## amorphous indium gallium zinc oxide with an atomic ratio of In:Ga:Zn = 3:2:1, In atom (bonded to 5 O at 2.09 to 2.38 Å), defect-free, quenched sample 4
r²SCAN with semicore states results
remark: such values missed their lab check, which had only other elements; a learned potential made the glass
¹¹⁵In NMR quadrupolar coupling parameter C_Q: 237 MHz